Simulation summary

[r²SCAN+rVV10] Si(110) covered with hydrogen except at the reacting site, band of the bend of SiH bonded to three Si (2 modes per cell) at the reacting site after the step SiH3* → SiH* + H2(g) (at two bonded surface atoms (Ge-SiH3 and Ge-H)), 1.3 nm² cell (remark: the product may have lower forms): intensity-weighted average harmonic wavenumber = 631 cm-1, harmonic frequency ω of the deuterated analog (D for H) = 469 cm-1
[RPBE at r²SCAN's lattice] beta-Si3N4 (P63/m), C on N's site next to C on Si's site, charge 0, Cs symmetry, local vibrational mode: the highest of 3, in a phonon gap (remark: its lab check passed, but had no case like this; may lie within the host's longitudinal optical band): harmonic vibrational frequency = 789 cm-1
[r²SCAN+rVV10] low-cristobalite SiO2(101) (single-silanol coverage: 4.9 nm⁻²), band of the O-H stretch of OH bonded to Hf and Zr (one mode per cell) at the reacting site after the step Hf-O-H* + ZrCl4 → Hf-O-ZrCl3* + HCl (earlier: HfCl4 binds at O-H and loses Cl as HCl, then H2O replaces the grafted group's Cl with OH, releasing HCl (three times)), 1.6 nm² cell (remark: such values missed their lab check in r2SCAN+rVV10; the product may have lower forms): harmonic frequency = 3797 cm-1, band position with Morse anharmonic correction = 3610 cm-1, harmonic frequency ω of the deuterated analog (D for H) = 2765 cm-1
[rev-vdW-DF2] amorphous HfO2 surface with 6.7 OH groups per nm², band of the O-H stretch of OH bonded to two Hf (the 2nd highest in wavenumber of 3 such; 2 modes per cell), 1.2 nm² cell (remark: such values missed their lab check in r2SCAN+rVV10; one small patch, and a learned potential made the glass): intensity-weighted average harmonic wavenumber = 3685 cm-1